GGA-PBEsol gives carbon dioxide (space group No. 15) an electron band mass of 0.96 m_e. GGA-PBE predicts that Ga₂GeSiO₇ (space group No. 8) has an electron band mass of 0.32 m_e. GLLB-SC predicts that beta-NaFeO2-type zinc germanium nitride has an electron band mass of 0.18 m_e. mBJ gives lanthanum niobate (space group No. 115) (remark: doubtful) an electron band mass of 0.95 m_e. GGA-PBE gives 51R-silicon carbide (space group No. 160) ((0001) in-plane biaxial strain of -0.8%) an electron band mass of 0.49 m_e. Measurements on unstrained SiC (phase not stated) find an electron mass of 0.6 m_e (mean value). GGA-PBE predicts that LiNaS₂ (space group No. 194) (-0.8% uniaxial deformation along [11̄00]) has an electron band mass of 0.38 m_e. LDA gives B3PAsSb (space group Imm2) an electron band mass of 0.33 m_e. GFN1-xTB (tight binding) predicts that zinc-blende GeC (space group F-43m) has an electron band mass of 0.36 m_e. vdW-DF2 gives ZnSnO₂ (space group No. 99) an electron band mass of 0.40 m_e. LDA predicts that In₂SiO₅ (space group No. 62) has an electron band mass of 0.30 m_e. r²SCAN gives silicon disulfide (space group No. 5) an electron band mass of 0.64 m_e. LDA gives MgCd2Zn3O6 (space group P3m1) (+2% biaxial strain in the (0001) plane) (remark: doubtful: the gap is so narrow that the bands may be inverted) an electron band mass of 0.11 m_e. PW91 gives bismuth sodium titanate (space group No. 99) ((001) in-plane biaxial strain of +1%) (remark: doubtful) an electron band mass of 0.88 m_e. PBE+D3(BJ) gives SnPt2S6 (space group P-3m1) (remark: doubtful: the gap is so narrow that the bands may be inverted) an electron band mass of 0.59 m_e. LDA predicts that orthorhombic MgGeN2 (space group Pna21) (-1% biaxial strain in the (001) plane) has an electron band mass of 0.27 m_e. r²SCAN+D4 predicts that bismuth selenobromide (space group No. 62) (constrained to the BiSBr lattice) has an electron band mass of 0.32 m_e.